formula  space group  theory  peak electromechanical coupling k² of the shear thickness mode [%]  highest e31,f under substrate clamping [C m⁻²]  maximum energy harvesting figure of merit [GPa]
La₂O₂(O₂)  Amm2, #38  DFT-r2SCAN  6.3  0.55  1.9
Ga5P3Se3  Pmm2  DFT-r2SCAN  0.8  0.15  0.23
CdGeN₂  I4̄2d, #122  DFT-r2SCAN  3.0  0.59  3.5
Sm₃Au₃Sb₄  I4̄3d, #220  r2SCAN+rVV10 and r2SCAN  3.8  0.76  2.2
SrZnOS  P63mc  DFT-r2SCAN  5.6  0.60  4.5
BaSrCa₂Sb₂O  I4mm, #107  r2SCAN+rVV10 and r2SCAN  4.5  0.44  1.2
MgZrRhAl  F4̄3m, #216  DFT-r2SCAN  3.5  1.07  3.3
KBiP₂S₆  P2₁, #4  DFT-r2SCAN  18.8  0.57  2.5
Sr₂ScAlS₅  Cmc2₁, #36  DFT-r2SCAN  0.5  0.18  0.28
Li2Ga2GeS6  Fdd2  DFT-r2SCAN  5.5  0.30  1.1
ordered BaTe₀.₅Se₂.₅  Cm, #8  r2SCAN+rVV10 and r2SCAN  0.4  0.19  0.19
Zr₂TiPt₄Sb₄  I4̄2m, #121  DFT-r2SCAN  0.1  0.09  0.05
PbB2O3F2  P31m  DFT-r2SCAN  10.3  1.08  9.4
InAlS₃  Cmc2₁, #36  r2SCAN+rVV10 and r2SCAN  11.6  0.94  7.4
Mg2InVO6  R3  DFT-r2SCAN  25.9  1.95  19.6
GeVMoO₆  Pc, #7  r2SCAN+U and HSE06  2.7  0.64  1.7